Relaxed structures from a DFT study of SiH2(NHtBu)2 adsorbed on bare TiN(111), ending in Ti

They can include metastable forms and reference structures, such as a clean host or a free molecule. Learned potentials proposed many of the starting structures, and made any amorphous part.

A slab (C8H22N59O19SiTi76, net moment 7 μB), relaxed in rev-vdW-DF2 with the first 76 atoms held:
185
Lattice="13.0385 0 0 -6.5193 11.2917 0 0 0 32.0448" pbc="T T F"
O 1.715 0.198 5.007
O 6.863 0.792 5.007
O 12.009 1.387 5.007
O 4.118 1.981 5.007
O 9.264 2.576 5.007
O 1.373 3.169 5.007
O 6.519 3.764 5.007
O -1.373 4.358 5.007
O 3.774 4.953 5.007
O 8.921 5.547 5.007
O 1.029 6.142 5.007
O 6.177 6.735 5.007
O -1.715 7.329 5.007
O 3.431 7.924 5.007
O -4.46 8.518 5.007
O 0.686 9.113 5.007
O 5.833 9.707 5.007
O -2.059 10.301 5.007
O 3.088 10.895 5.007
Ti 3.431 0.397 5.958
Ti 8.578 0.99 5.958
Ti 0.686 1.585 5.958
Ti 5.833 2.179 5.958
Ti 10.979 2.773 5.958
Ti 3.088 3.368 5.958
Ti 8.234 3.962 5.958
Ti 0.344 4.556 5.958
Ti 5.49 5.15 5.958
Ti -2.401 5.745 5.958
Ti 2.745 6.339 5.958
Ti 7.892 6.934 5.958
Ti 0 7.527 5.958
Ti 5.147 8.122 5.958
Ti -2.745 8.716 5.958
Ti 2.401 9.311 5.958
Ti -5.49 9.905 5.958
Ti -0.344 10.5 5.958
Ti 4.804 11.094 5.958
N 0 0 7.18
N 5.147 0.595 7.18
N 10.293 1.189 7.18
N 2.401 1.782 7.18
N 7.549 2.377 7.18
N -0.344 2.971 7.18
N 4.804 3.566 7.18
N 9.951 4.16 7.18
N 2.059 4.755 7.18
N 7.205 5.348 7.18
N -0.686 5.943 7.18
N 4.46 6.537 7.18
N -3.431 7.132 7.18
N 1.715 7.726 7.18
N 6.863 8.321 7.18
N -1.029 8.915 7.18
N 4.118 9.508 7.18
N -3.774 10.103 7.18
N 1.373 10.697 7.18
Ti 1.715 0.198 8.401
Ti 6.863 0.792 8.401
Ti 12.009 1.387 8.401
Ti 4.118 1.981 8.401
Ti 9.264 2.576 8.401
Ti 1.373 3.169 8.401
Ti 6.519 3.764 8.401
Ti -1.373 4.358 8.401
Ti 3.774 4.953 8.401
Ti 8.921 5.547 8.401
Ti 1.029 6.142 8.401
Ti 6.177 6.735 8.401
Ti -1.715 7.329 8.401
Ti 3.431 7.924 8.401
Ti -4.46 8.518 8.401
Ti 0.686 9.113 8.401
Ti 5.833 9.707 8.401
Ti -2.059 10.301 8.401
Ti 3.088 10.895 8.401
N 3.432 0.394 9.636
N 8.577 0.993 9.638
N 0.689 1.581 9.634
N 5.83 2.184 9.639
N 10.977 2.773 9.637
N 3.089 3.368 9.64
N 8.234 3.966 9.639
N 0.344 4.555 9.633
N 5.485 5.153 9.64
N -2.402 5.745 9.639
N 2.74 6.344 9.642
N 7.891 6.934 9.638
N 0.003 7.532 9.642
N 5.145 8.123 9.639
N -2.739 8.715 9.641
N 2.4 9.313 9.641
N -5.488 9.902 9.639
N -0.342 10.502 9.638
N 4.801 11.092 9.639
Ti 5.146 0.6 10.877
Ti 10.291 1.192 10.879
Ti 2.404 1.782 10.876
Ti 7.544 2.382 10.876
Ti -0.341 2.963 10.87
Ti 4.798 3.572 10.888
Ti 9.947 4.167 10.88
Ti 2.058 4.755 10.876
Ti 7.194 5.357 10.881
Ti -0.68 5.949 10.866
Ti 4.455 6.542 10.882
Ti -3.437 7.126 10.868
Ti 1.711 7.739 10.884
Ti 6.863 8.316 10.88
Ti -1.024 8.922 10.887
Ti 4.114 9.506 10.887
Ti -3.768 10.1 10.878
Ti 1.371 10.697 10.882
Ti 6.518 11.29 10.873
N 1.715 0.196 12.102
N 6.859 0.797 12.105
N 12.004 1.39 12.106
N 4.112 1.984 12.117
N 9.265 2.582 12.104
N 1.386 3.148 12.094
N 6.515 3.769 12.114
N -1.384 4.351 12.071
N 3.767 4.955 12.119
N 8.912 5.543 12.106
N 1.023 6.135 12.121
N 6.165 6.735 12.111
N -1.71 7.33 12.097
N 3.424 7.932 12.125
N -4.454 8.519 12.11
N 0.693 9.126 12.129
N 5.833 9.709 12.107
N -2.058 10.308 12.104
N 3.089 10.903 12.109
Ti 3.429 0.386 13.214
Ti 8.577 1.005 13.209
Ti 0.684 1.573 13.209
Ti 5.831 2.18 13.224
Ti 10.977 2.784 13.224
Ti 3.075 3.364 13.223
Ti 8.234 3.961 13.208
Ti 0.308 4.513 13.176
Ti 5.488 5.16 13.222
Ti -2.363 5.774 13.231
Ti 2.745 6.339 13.207
Ti 7.924 6.932 13.208
Ti 5.163 8.118 13.21
Ti -2.734 8.694 13.225
Ti 2.414 9.342 13.236
Ti -5.489 9.906 13.213
Ti -0.361 10.512 13.201
Ti 4.811 11.101 13.211
Ti 0.022 7.517 13.251
H -3.445 7.123 14.218
H 0.574 4.615 15.037
Si -0.535 5.811 15.182
H 1.62 9.809 15.155
N 0.909 7.037 15.288
H 1.709 6.366 15.369
H 3.04 8.622 15.399
H -1.514 2.875 15.872
C 2.147 9.102 15.864
H -0.64 9.199 15.908
C 1.159 8.059 16.384
H 9.96 3.5 16.478
N -1.279 5.543 16.735
H 2.524 9.76 16.66
C 10.965 3.168 16.782
H -2.182 6.021 16.795
C -0.142 8.751 16.788
H 0.679 3.611 16.94
H 2.704 6.816 17.301
H -0.84 8.042 17.253
H 10.863 2.265 17.406
C -1.322 4.282 17.53
H 0.077 9.555 17.507
C 1.771 7.331 17.586
C 0.099 3.81 17.854
H 1.06 6.592 17.977
H 0.055 2.872 18.427
H 2.009 8.045 18.388
H 0.637 4.555 18.457
H 9.946 4.94 18.621
C -2.063 4.608 18.832
H -1.545 5.408 19.381
H -2.122 3.72 19.477

A slab (C8H22N59O19SiTi76, net moment 8.9 μB), relaxed in vdW-DF2 with the first 76 atoms held:
185
Lattice="13.3432 0 0 -6.6716 11.5556 0 0 0 32.7936" pbc="T T F"
O 1.756 0.203 5.124
O 7.023 0.811 5.124
O 12.289 1.419 5.124
O 4.214 2.027 5.124
O 9.48 2.636 5.124
O 1.405 3.243 5.124
O 6.671 3.852 5.124
O -1.405 4.46 5.124
O 3.862 5.069 5.124
O 9.13 5.676 5.124
O 1.054 6.285 5.124
O 6.321 6.893 5.124
O -1.756 7.5 5.124
O 3.511 8.109 5.124
O -4.564 8.717 5.124
O 0.702 9.326 5.124
O 5.97 9.933 5.124
O -2.107 10.542 5.124
O 3.16 11.15 5.124
Ti 3.511 0.406 6.098
Ti 8.778 1.014 6.098
Ti 0.702 1.622 6.098
Ti 5.97 2.23 6.098
Ti 11.236 2.838 6.098
Ti 3.16 3.446 6.098
Ti 8.427 4.055 6.098
Ti 0.351 4.663 6.098
Ti 5.618 5.271 6.098
Ti -2.457 5.879 6.098
Ti 2.809 6.487 6.098
Ti 8.076 7.096 6.098
Ti 0 7.703 6.098
Ti 5.267 8.312 6.098
Ti -2.809 8.92 6.098
Ti 2.458 9.529 6.098
Ti -5.618 10.136 6.098
Ti -0.352 10.745 6.098
Ti 4.916 11.353 6.098
N 0 0 7.348
N 5.268 0.609 7.348
N 10.534 1.216 7.348
N 2.458 1.824 7.348
N 7.725 2.433 7.348
N -0.352 3.041 7.348
N 4.916 3.649 7.348
N 10.183 4.257 7.348
N 2.107 4.866 7.348
N 7.373 5.473 7.348
N -0.702 6.082 7.348
N 4.564 6.69 7.348
N -3.511 7.299 7.348
N 1.756 7.906 7.348
N 7.023 8.515 7.348
N -1.054 9.123 7.348
N 4.214 9.73 7.348
N -3.862 10.339 7.348
N 1.405 10.947 7.348
Ti 1.756 0.203 8.597
Ti 7.023 0.811 8.597
Ti 12.289 1.419 8.597
Ti 4.214 2.027 8.597
Ti 9.48 2.636 8.597
Ti 1.405 3.243 8.597
Ti 6.671 3.852 8.597
Ti -1.405 4.46 8.597
Ti 3.862 5.069 8.597
Ti 9.13 5.676 8.597
Ti 1.054 6.285 8.597
Ti 6.321 6.893 8.597
Ti -1.756 7.5 8.597
Ti 3.511 8.109 8.597
Ti -4.564 8.717 8.597
Ti 0.702 9.326 8.597
Ti 5.97 9.933 8.597
Ti -2.107 10.542 8.597
Ti 3.16 11.15 8.597
N 3.511 0.406 9.858
N 8.778 1.013 9.858
N 0.702 1.623 9.858
N 5.967 2.229 9.86
N 11.238 2.842 9.858
N 3.158 3.45 9.862
N 8.427 4.054 9.857
N 0.351 4.667 9.863
N 5.618 5.271 9.857
N -2.455 5.883 9.862
N 2.805 6.488 9.864
N 8.079 7.097 9.862
N 0 7.707 9.865
N 5.269 8.312 9.859
N -2.805 8.918 9.865
N 2.456 9.527 9.86
N -5.617 10.136 9.859
N -0.352 10.743 9.863
N 4.916 11.354 9.858
Ti -0.001 0.001 11.128
Ti 5.265 0.609 11.13
Ti 10.537 1.219 11.126
Ti 2.457 1.825 11.126
Ti 7.722 2.432 11.126
Ti -0.342 3.04 11.13
Ti 4.912 3.652 11.13
Ti 10.173 4.262 11.124
Ti 2.1 4.863 11.14
Ti 7.376 5.474 11.126
Ti -0.693 6.101 11.132
Ti 4.567 6.69 11.121
Ti -3.51 7.296 11.136
Ti 1.747 7.908 11.141
Ti 7.027 8.516 11.131
Ti -1.049 9.116 11.146
Ti 4.216 9.732 11.123
Ti -3.864 10.339 11.125
Ti 1.403 10.948 11.125
N 1.752 0.206 12.386
N 7.023 0.811 12.383
N 12.288 1.422 12.386
N 4.211 2.031 12.389
N 9.483 2.636 12.382
N 1.408 3.24 12.399
N 6.671 3.852 12.386
N -1.401 4.459 12.35
N 3.862 5.067 12.385
N 9.114 5.675 12.393
N 1.046 6.293 12.429
N 6.324 6.893 12.388
N -1.749 7.503 12.441
N 3.516 8.109 12.377
N -4.564 8.715 12.389
N 0.704 9.33 12.407
N 5.97 9.936 12.387
N -2.109 10.543 12.386
N 3.162 11.154 12.378
Ti 3.505 0.408 13.524
Ti 8.783 1.014 13.514
Ti 0.698 1.617 13.516
Ti 5.971 2.228 13.527
Ti 11.234 2.837 13.524
Ti 3.163 3.439 13.516
Ti 8.425 4.043 13.515
Ti 5.619 5.269 13.524
Ti -2.437 5.844 13.525
Ti 2.841 6.499 13.504
Ti 8.065 7.092 13.515
Ti 5.27 8.313 13.527
Ti -2.826 8.955 13.523
Ti 2.481 9.53 13.506
Ti -5.617 10.137 13.524
Ti -0.356 10.763 13.521
Ti 4.914 11.352 13.519
Ti 0.309 4.67 13.558
Ti 0.015 7.729 13.625
H -2.438 6.405 15.297
H 0.571 4.985 15.401
Si -0.92 5.696 15.631
N -0.127 7.365 15.938
H -0.192 10.193 15.919
H 0.874 7.196 16.08
H -2.407 8.976 16.131
H -0.849 2.292 16.511
H 1.272 9.577 16.71
C 0.192 9.7 16.823
H -2.495 4.91 17.139
N -1.478 4.932 17.107
C -0.52 8.351 17.056
C -2.043 8.574 17.087
H 1.109 3.782 17.184
H -2.591 7.658 17.307
H 10.966 2.361 17.399
C -1.292 2.465 17.496
H 0.006 10.381 17.657
H -2.288 9.316 17.85
C -0.92 3.878 18.019
C 0.617 3.995 18.134
H -0.932 1.684 18.172
H 1.034 7.609 18.41
C -0.046 7.786 18.42
H 0.917 4.992 18.464
H -0.554 6.852 18.645
H 0.981 3.272 18.867
H -0.26 8.503 19.217
H 10.691 4.036 19.348
C -1.561 4.083 19.416
H -1.287 5.054 19.834
H -1.232 3.303 20.108

A slab (C8H22N59O19SiTi76, net moment 7.5 μB), relaxed in rev-vdW-DF2 with the first 76 atoms held:
185
Lattice="13.0385 0 0 -6.5193 11.2917 0 0 0 32.0448" pbc="T T F"
O 1.715 0.198 5.007
O 6.863 0.792 5.007
O 12.009 1.387 5.007
O 4.118 1.981 5.007
O 9.264 2.576 5.007
O 1.373 3.169 5.007
O 6.519 3.764 5.007
O -1.373 4.358 5.007
O 3.774 4.953 5.007
O 8.921 5.547 5.007
O 1.029 6.142 5.007
O 6.177 6.735 5.007
O -1.715 7.329 5.007
O 3.431 7.924 5.007
O -4.46 8.518 5.007
O 0.686 9.113 5.007
O 5.833 9.707 5.007
O -2.059 10.301 5.007
O 3.088 10.895 5.007
Ti 3.431 0.397 5.958
Ti 8.578 0.99 5.958
Ti 0.686 1.585 5.958
Ti 5.833 2.179 5.958
Ti 10.979 2.773 5.958
Ti 3.088 3.368 5.958
Ti 8.234 3.962 5.958
Ti 0.344 4.556 5.958
Ti 5.49 5.15 5.958
Ti -2.401 5.745 5.958
Ti 2.745 6.339 5.958
Ti 7.892 6.934 5.958
Ti 0 7.527 5.958
Ti 5.147 8.122 5.958
Ti -2.745 8.716 5.958
Ti 2.401 9.311 5.958
Ti -5.49 9.905 5.958
Ti -0.344 10.5 5.958
Ti 4.804 11.094 5.958
N 0 0 7.18
N 5.147 0.595 7.18
N 10.293 1.189 7.18
N 2.401 1.782 7.18
N 7.549 2.377 7.18
N -0.344 2.971 7.18
N 4.804 3.566 7.18
N 9.951 4.16 7.18
N 2.059 4.755 7.18
N 7.205 5.348 7.18
N -0.686 5.943 7.18
N 4.46 6.537 7.18
N -3.431 7.132 7.18
N 1.715 7.726 7.18
N 6.863 8.321 7.18
N -1.029 8.915 7.18
N 4.118 9.508 7.18
N -3.774 10.103 7.18
N 1.373 10.697 7.18
Ti 1.715 0.198 8.401
Ti 6.863 0.792 8.401
Ti 12.009 1.387 8.401
Ti 4.118 1.981 8.401
Ti 9.264 2.576 8.401
Ti 1.373 3.169 8.401
Ti 6.519 3.764 8.401
Ti -1.373 4.358 8.401
Ti 3.774 4.953 8.401
Ti 8.921 5.547 8.401
Ti 1.029 6.142 8.401
Ti 6.177 6.735 8.401
Ti -1.715 7.329 8.401
Ti 3.431 7.924 8.401
Ti -4.46 8.518 8.401
Ti 0.686 9.113 8.401
Ti 5.833 9.707 8.401
Ti -2.059 10.301 8.401
Ti 3.088 10.895 8.401
N 3.427 0.401 9.64
N 8.579 0.993 9.639
N 0.686 1.589 9.642
N 5.835 2.18 9.639
N 10.984 2.771 9.643
N 3.088 3.369 9.638
N 8.238 3.962 9.639
N 0.342 4.553 9.639
N 5.489 5.154 9.637
N -2.4 5.74 9.634
N 2.747 6.341 9.638
N 7.891 6.936 9.637
N 0.001 7.527 9.638
N 5.147 8.124 9.639
N -2.745 8.718 9.635
N 2.399 9.31 9.636
N -5.495 9.909 9.639
N -0.345 10.501 9.637
N 4.803 11.096 9.639
Ti -0.006 0.02 10.877
Ti 5.142 0.599 10.876
Ti 10.293 1.192 10.886
Ti 2.4 1.792 10.892
Ti 7.549 2.377 10.881
Ti -0.34 2.967 10.897
Ti 4.804 3.568 10.876
Ti 9.956 4.157 10.883
Ti 2.063 4.755 10.874
Ti 7.206 5.35 10.873
Ti -0.687 5.941 10.875
Ti 4.465 6.546 10.885
Ti -3.425 7.131 10.871
Ti 1.714 7.727 10.878
Ti 6.865 8.322 10.881
Ti -1.034 8.912 10.879
Ti 4.111 9.508 10.881
Ti -3.776 10.096 10.86
Ti 1.372 10.699 10.873
N 1.706 0.212 12.102
N 6.862 0.792 12.106
N 12.011 1.396 12.141
N 4.12 1.99 12.107
N 9.266 2.575 12.116
N 1.373 3.172 12.124
N 6.517 3.763 12.107
N -1.371 4.358 12.114
N 3.777 4.955 12.103
N 8.919 5.547 12.1
N 1.031 6.144 12.101
N 6.175 6.743 12.112
N -1.711 7.325 12.101
N 3.438 7.926 12.118
N -4.453 8.501 12.092
N 0.685 9.113 12.105
N 5.827 9.7 12.075
N -2.058 10.304 12.102
N 3.072 10.895 12.106
Ti 3.419 0.377 13.209
Ti 8.57 0.981 13.209
Ti 5.828 2.174 13.217
Ti 10.971 2.791 13.248
Ti 3.1 3.369 13.207
Ti 8.229 3.966 13.212
Ti 0.355 4.579 13.2
Ti 5.493 5.148 13.21
Ti -2.408 5.763 13.203
Ti 2.747 6.337 13.21
Ti 7.894 6.925 13.2
Ti -0.007 7.527 13.214
Ti -2.767 8.734 13.2
Ti 2.393 9.306 13.21
Ti -5.488 9.929 13.198
Ti -0.338 10.499 13.213
Ti 4.814 11.066 13.204
Ti 0.685 1.589 13.308
Ti 5.162 8.136 13.255
H -3.783 10.097 14.208
H 11.245 0.142 15.049
H -1.441 3.674 15.071
Si 6.327 11.098 15.221
H 5.909 7.86 15.322
N 0.377 1.507 15.599
H 10.779 2.076 15.567
H 0.891 4.134 15.668
H 1.373 1.481 15.859
C -1.639 2.931 15.902
H 4.444 8.728 15.997
C 5.34 8.138 16.248
H 8.106 8.052 16.334
C -0.303 2.496 16.507
H 10.796 3.504 16.62
C 0.611 3.713 16.656
H 5.021 7.186 16.697
N 6.55 10.255 16.718
H 1.557 3.443 17.154
H 0.123 4.508 17.238
C 6.286 8.886 17.192
C 7.606 8.11 17.315
H -5.955 10.774 17.417
H 7.435 7.086 17.683
H 11.781 1.045 17.844
C -0.562 1.894 17.898
H -4.747 8.618 18.013
H 0.38 1.551 18.354
H 4.644 9.516 18.484
H -0.994 2.657 18.563
C 5.607 8.992 18.569
H 5.429 7.994 18.996
H 6.247 9.552 19.27

A slab (C8H22N59O19SiTi76, net moment 7.5 μB), relaxed in vdW-DF2 with the first 76 atoms held:
185
Lattice="13.3432 0 0 -6.6716 11.5556 0 0 0 32.7936" pbc="T T F"
O 1.756 0.203 5.124
O 7.023 0.811 5.124
O 12.289 1.419 5.124
O 4.214 2.027 5.124
O 9.48 2.636 5.124
O 1.405 3.243 5.124
O 6.671 3.852 5.124
O -1.405 4.46 5.124
O 3.862 5.069 5.124
O 9.13 5.676 5.124
O 1.054 6.285 5.124
O 6.321 6.893 5.124
O -1.756 7.5 5.124
O 3.511 8.109 5.124
O -4.564 8.717 5.124
O 0.702 9.326 5.124
O 5.97 9.933 5.124
O -2.107 10.542 5.124
O 3.16 11.15 5.124
Ti 3.511 0.406 6.098
Ti 8.778 1.014 6.098
Ti 0.702 1.622 6.098
Ti 5.97 2.23 6.098
Ti 11.236 2.838 6.098
Ti 3.16 3.446 6.098
Ti 8.427 4.055 6.098
Ti 0.351 4.663 6.098
Ti 5.618 5.271 6.098
Ti -2.457 5.879 6.098
Ti 2.809 6.487 6.098
Ti 8.076 7.096 6.098
Ti 0 7.703 6.098
Ti 5.267 8.312 6.098
Ti -2.809 8.92 6.098
Ti 2.458 9.529 6.098
Ti -5.618 10.136 6.098
Ti -0.352 10.745 6.098
Ti 4.916 11.353 6.098
N 0 0 7.348
N 5.268 0.609 7.348
N 10.534 1.216 7.348
N 2.458 1.824 7.348
N 7.725 2.433 7.348
N -0.352 3.041 7.348
N 4.916 3.649 7.348
N 10.183 4.257 7.348
N 2.107 4.866 7.348
N 7.373 5.473 7.348
N -0.702 6.082 7.348
N 4.564 6.69 7.348
N -3.511 7.299 7.348
N 1.756 7.906 7.348
N 7.023 8.515 7.348
N -1.054 9.123 7.348
N 4.214 9.73 7.348
N -3.862 10.339 7.348
N 1.405 10.947 7.348
Ti 1.756 0.203 8.597
Ti 7.023 0.811 8.597
Ti 12.289 1.419 8.597
Ti 4.214 2.027 8.597
Ti 9.48 2.636 8.597
Ti 1.405 3.243 8.597
Ti 6.671 3.852 8.597
Ti -1.405 4.46 8.597
Ti 3.862 5.069 8.597
Ti 9.13 5.676 8.597
Ti 1.054 6.285 8.597
Ti 6.321 6.893 8.597
Ti -1.756 7.5 8.597
Ti 3.511 8.109 8.597
Ti -4.564 8.717 8.597
Ti 0.702 9.326 8.597
Ti 5.97 9.933 8.597
Ti -2.107 10.542 8.597
Ti 3.16 11.15 8.597
N 3.507 0.409 9.863
N 8.781 1.015 9.861
N 0.702 1.624 9.867
N 5.971 2.23 9.86
N 11.241 2.835 9.864
N 3.159 3.447 9.86
N 8.429 4.054 9.858
N 0.35 4.66 9.863
N 5.618 5.272 9.857
N -2.457 5.878 9.857
N 2.809 6.487 9.859
N 8.076 7.1 9.861
N 0 7.702 9.86
N 5.269 8.316 9.86
N -2.81 8.922 9.859
N 2.456 9.527 9.858
N -5.622 10.142 9.864
N -0.352 10.745 9.859
N 4.919 11.356 9.864
Ti -0.006 0.023 11.144
Ti 5.263 0.612 11.126
Ti 10.535 1.213 11.138
Ti 2.456 1.83 11.143
Ti 7.728 2.433 11.132
Ti -0.344 3.034 11.149
Ti 4.918 3.651 11.124
Ti 10.182 4.259 11.123
Ti 2.106 4.865 11.129
Ti 7.374 5.475 11.125
Ti -0.704 6.08 11.132
Ti 4.568 6.694 11.126
Ti -3.505 7.299 11.128
Ti 1.754 7.907 11.128
Ti 7.03 8.523 11.134
Ti -1.058 9.121 11.131
Ti 4.21 9.734 11.132
Ti -3.866 10.33 11.112
Ti 1.406 10.947 11.124
N 1.744 0.217 12.395
N 7.025 0.811 12.386
N 12.292 1.421 12.435
N 4.22 2.036 12.382
N 9.48 2.634 12.386
N 1.405 3.251 12.409
N 6.67 3.851 12.389
N -1.405 4.461 12.39
N 3.865 5.071 12.382
N 9.126 5.678 12.385
N 1.052 6.286 12.389
N 6.319 6.898 12.384
N -1.752 7.495 12.387
N 3.513 8.11 12.387
N -4.558 8.7 12.382
N 0.703 9.325 12.386
N 5.963 9.935 12.365
N -2.104 10.543 12.384
N 3.152 11.15 12.396
Ti 3.506 0.392 13.513
Ti 8.772 1.006 13.517
Ti 5.965 2.224 13.523
Ti 11.212 2.863 13.512
Ti 3.181 3.441 13.504
Ti 8.428 4.054 13.525
Ti 0.352 4.681 13.529
Ti 5.62 5.272 13.521
Ti -2.468 5.888 13.518
Ti 2.817 6.487 13.517
Ti 8.069 7.086 13.513
Ti -0.007 7.708 13.522
Ti 5.274 8.314 13.525
Ti -2.828 8.938 13.509
Ti 2.454 9.52 13.518
Ti -5.623 10.16 13.532
Ti -0.341 10.745 13.519
Ti 0.711 1.648 13.629
Ti 4.93 11.316 13.553
H -3.856 10.339 14.5
H 11.644 0.17 15.434
Si 6.523 11.357 15.642
H -0.045 4.298 15.773
N 0.477 1.525 15.966
H 1.492 1.477 16.094
H 11.324 2.791 16.126
H 5.161 8.51 16.152
H 1.546 3.961 16.53
H 7.684 8.121 16.503
C 0.466 3.933 16.681
C -0.034 2.514 17.029
C 11.771 2.504 17.088
C 5.055 8.726 17.22
N 6.687 10.612 17.223
H 4.236 9.44 17.337
H 11.377 1.526 17.365
H 0.206 4.643 17.47
C 7.528 8.274 17.574
H 4.78 7.789 17.71
H 11.427 3.238 17.821
C 6.367 9.273 17.814
H -5.931 11.06 17.775
H 7.314 7.303 18.031
H -4.883 8.658 17.998
H 1.631 2.042 18.379
C 0.542 2.135 18.422
H 0.117 1.199 18.784
H 0.303 2.914 19.149
C 6.177 9.486 19.339
H 5.351 10.174 19.53
H 5.964 8.537 19.836
H 7.085 9.903 19.786

A slab (N57O19Ti76, net moment 11.5 μB), relaxed in rev-vdW-DF2 with the first 76 atoms held:
152
Lattice="13.0385 0 0 -6.5193 11.2917 0 0 0 32.0448" pbc="T T F"
O 1.715 0.198 5.007
O 6.863 0.792 5.007
O 12.009 1.387 5.007
O 4.118 1.981 5.007
O 9.264 2.576 5.007
O 1.373 3.169 5.007
O 6.519 3.764 5.007
O -1.373 4.358 5.007
O 3.774 4.953 5.007
O 8.921 5.547 5.007
O 1.029 6.142 5.007
O 6.177 6.735 5.007
O -1.715 7.329 5.007
O 3.431 7.924 5.007
O -4.46 8.518 5.007
O 0.686 9.113 5.007
O 5.833 9.707 5.007
O -2.059 10.301 5.007
O 3.088 10.895 5.007
Ti 3.431 0.397 5.958
Ti 8.578 0.99 5.958
Ti 0.686 1.585 5.958
Ti 5.833 2.179 5.958
Ti 10.979 2.773 5.958
Ti 3.088 3.368 5.958
Ti 8.234 3.962 5.958
Ti 0.344 4.556 5.958
Ti 5.49 5.15 5.958
Ti -2.401 5.745 5.958
Ti 2.745 6.339 5.958
Ti 7.892 6.934 5.958
Ti 0 7.527 5.958
Ti 5.147 8.122 5.958
Ti -2.745 8.716 5.958
Ti 2.401 9.311 5.958
Ti -5.49 9.905 5.958
Ti -0.344 10.5 5.958
Ti 4.804 11.094 5.958
N 0 0 7.18
N 5.147 0.595 7.18
N 10.293 1.189 7.18
N 2.401 1.782 7.18
N 7.549 2.377 7.18
N -0.344 2.971 7.18
N 4.804 3.566 7.18
N 9.951 4.16 7.18
N 2.059 4.755 7.18
N 7.205 5.348 7.18
N -0.686 5.943 7.18
N 4.46 6.537 7.18
N -3.431 7.132 7.18
N 1.715 7.726 7.18
N 6.863 8.321 7.18
N -1.029 8.915 7.18
N 4.118 9.508 7.18
N -3.774 10.103 7.18
N 1.373 10.697 7.18
Ti 1.715 0.198 8.401
Ti 6.863 0.792 8.401
Ti 12.009 1.387 8.401
Ti 4.118 1.981 8.401
Ti 9.264 2.576 8.401
Ti 1.373 3.169 8.401
Ti 6.519 3.764 8.401
Ti -1.373 4.358 8.401
Ti 3.774 4.953 8.401
Ti 8.921 5.547 8.401
Ti 1.029 6.142 8.401
Ti 6.177 6.735 8.401
Ti -1.715 7.329 8.401
Ti 3.431 7.924 8.401
Ti -4.46 8.518 8.401
Ti 0.686 9.113 8.401
Ti 5.833 9.707 8.401
Ti -2.059 10.301 8.401
Ti 3.088 10.895 8.401
N 3.431 0.397 9.638
N 8.578 0.992 9.638
N 0.686 1.586 9.638
N 5.833 2.18 9.639
N 10.979 2.775 9.639
N 3.088 3.369 9.639
N 8.235 3.963 9.639
N 0.343 4.557 9.638
N 5.489 5.152 9.639
N -2.402 5.746 9.639
N 2.745 6.34 9.639
N 7.892 6.934 9.639
N 0 7.529 9.639
N 5.146 8.123 9.639
N -2.745 8.717 9.639
N 2.402 9.312 9.639
N -5.49 9.906 9.638
N -0.343 10.5 9.639
N 4.803 11.094 9.638
Ti -0.001 0.002 10.877
Ti 5.146 0.596 10.878
Ti 10.293 1.191 10.877
Ti 2.402 1.785 10.878
Ti 7.548 2.38 10.878
Ti -0.344 2.973 10.877
Ti 4.803 3.568 10.878
Ti 9.95 4.162 10.878
Ti 2.058 4.756 10.878
Ti 7.205 5.351 10.878
Ti -0.686 5.945 10.878
Ti 4.46 6.54 10.878
Ti -3.431 7.134 10.878
Ti 1.715 7.728 10.878
Ti 6.862 8.322 10.878
Ti -1.03 8.917 10.879
Ti 4.117 9.511 10.878
Ti -3.775 10.105 10.878
Ti 1.372 10.7 10.878
N 1.715 0.199 12.108
N 6.862 0.794 12.108
N 12.008 1.388 12.108
N 4.117 1.982 12.108
N 9.263 2.577 12.108
N 1.372 3.171 12.108
N 6.518 3.765 12.109
N -1.374 4.359 12.107
N 3.774 4.954 12.109
N 8.921 5.548 12.108
N 1.028 6.142 12.109
N 6.175 6.737 12.109
N -1.715 7.331 12.108
N 3.43 7.926 12.109
N -4.461 8.52 12.108
N 0.686 9.114 12.109
N 5.832 9.708 12.108
N -2.06 10.302 12.108
N 3.087 10.897 12.108
Ti 3.431 0.396 13.214
Ti 8.579 0.991 13.214
Ti 0.687 1.585 13.213
Ti 5.833 2.179 13.214
Ti 10.98 2.774 13.213
Ti 3.088 3.368 13.214
Ti 8.236 3.962 13.214
Ti 0.343 4.556 13.214
Ti 5.491 5.151 13.214
Ti -2.401 5.746 13.214
Ti 2.745 6.34 13.214
Ti 7.893 6.934 13.214
Ti 0.001 7.528 13.214
Ti 5.148 8.123 13.214
Ti -2.744 8.716 13.214
Ti 2.402 9.312 13.214
Ti -5.489 9.905 13.213
Ti -0.343 10.5 13.214
Ti 4.804 11.094 13.213
